{"compound": "CoY2LaSr", "space_group": "P4/mmm, no. 123", "method": "r2SCAN", "average Sr Bader charge [e]": 0.95, "average La Bader charge [e]": 0.59, "average Y Bader charge [e]": 0.59, "average Co Bader charge [e]": -2.72}